Formula & Case & Functional & Remark & Result \\
\hline
amorphous phase of Zr2Al2O7 & reaction Zr-O + NH3 → Zr-NH2 + H-O of one molecule with one Zr-O bond, single representative site, r(Zr–O) = 2.17 Å, 7 O on the attacked Zr, 1 Al + 2 Zr on the leaving O, angles to the bond 97°/107° & r2SCAN+rVV10 & a learned potential made the glass; other bonds change too & zero-point contribution to the precursor-state energy (referenced to the gas-phase molecule and pristine glass) 0.19 eV \\
amorphous phase of Ta3N5 & reaction Ta-N + H2 → Ta-H + H-N of one molecule with one Ta-N bond, for one 2.2 Å bond chosen for a low-energy transition state, attacked Ta bonded to 6 N, leaving N bonded to 4 Ta at 96°, 98° and 160° to that bond & r2SCAN+rVV10 & a learned potential made the glass & zero-point contribution to the precursor-state energy (referenced to the gas-phase molecule and pristine glass) 0.15 eV \\
amorphous phase of CaMgSi2O6 & reaction Mg-O + NH3 → Mg-NH2 + H-O of one molecule with one Mg-O bond, at one 2.01 Å bond picked for a low transition state, with the attacked Mg bonded to 4 O, and the leaving O to 1 Si, 2 Mg and 1 Ca at angles of 87°, 113° and 126° to the bond & r2SCAN+rVV10 & a learned potential made the glass; other bonds change too & zero-point contribution to the precursor-state energy (referenced to the gas-phase molecule and pristine glass) 0.14 eV; ΔE_ZPE for the reaction (starting from the free gas and the empty glass) 0.10 eV \\
amorphous phase of HfSiO4 & reaction Si-O + NH3 → Si-NH2 + H-O of one molecule with one Si-O bond, attack on the Si of an SiO4 unit at one 1.6 Å bond chosen for a low saddle point, leaving O shared by 2 Si with a bridging angle of 130° & r2SCAN+rVV10 & a learned potential made the glass; other bonds change too & zero-point contribution to the precursor-state energy (referenced to the gas-phase molecule and pristine glass) 0.14 eV \\
borosilicate glass with four B to 15 Si (modelled as Si30B8O72) & reaction B-O + HCl → B-Cl + H-O of one molecule with one B-O bond, at one 1.37 Å bond picked for a low product, with the attacked B bonded to 3 O, and the leaving O to 2 B at an angle of 130° to the bond & r2SCAN+rVV10 & the glass is a bond-switching model & zero-point contribution to the precursor-state energy (referenced to the gas-phase molecule and pristine glass) 0.03 eV; zero-point vibrational energy (ZPVE) correction to the saddle-point energy relative to the free molecule and the gas-free glass -0.01 eV; ΔE_ZPE for the reaction (starting from the free gas and the empty glass) 0.14 eV \\
hydrogenated amorphous silicon (a-Si:H) containing 10% hydrogen (H12Si108 supercell) & reaction Si-Si + CH3OH → Si-OCH3 + H-Si of one molecule with one Si-Si bond, one site selected for a low TS, d(Si–Si) = 2.47 Å, neighbors: 4 Si (attacked atom), 4 Si (leaving atom), angles to the bond at the leaving atom = 102°, 104°, 135° & r2SCAN+rVV10 & a learned potential made the glass; other bonds change too; some cells of the glass have a lower form & zero-point contribution to the precursor-state energy (referenced to the gas-phase molecule and pristine glass) 0.08 eV \\
amorphous Si46N32C26H28 (SiCN:H, [H] = 21 at.%) & reaction Si-H + HBr → Si-Br + H2 of one molecule with one Si-H bond, single 1.5 Å bond chosen as typical, d(Si–H) = 1.50 Å and d(Si–C) = 1.82, 1.84, 1.88 Å at the attacked Si, leaving H coordinated to 1 Si & r2SCAN+rVV10 & the glass is a bond-switching model; other bonds change too; this glass's gap and easiest reactions may be those of defects & zero-point contribution to the precursor-state energy (referenced to the gas-phase molecule and pristine glass) 0.08 eV; zero-point vibrational energy (ZPVE) correction to the saddle-point energy relative to the free molecule and the gas-free glass 0.01 eV \\